First-principles data

| Crystal | Case | Theory | Remark | Arrhenius E_a for molecular desorption at 250 °C [eV] | log10 of the first-order rate constant for molecular desorption in s⁻¹ at 150 °C | log10 of the first-order rate constant for molecular desorption in s⁻¹ at 250 °C | log10 of the first-order rate constant for molecular desorption in s⁻¹ at 350 °C |
|---|---|---|---|---|---|---|---|
| amorphous HfO₂ with 6.7×10¹⁴ OH/cm² | diethylzinc adsorbed on a full inhibitor layer of (dimethylamino)trimethylsilane (bound by SiMe3(NMe2) + H* → SiC3H9* + C2H7N; 2.5 per nm²), 1.19 nm² supercell | transition-state theory on ωB97M-V//r²SCAN+rVV10 | not checked against measurements; one patch of a glass that a learned potential made; with estimated vibrations | 0.57 | 10.2 | 11.5 | 12.4 |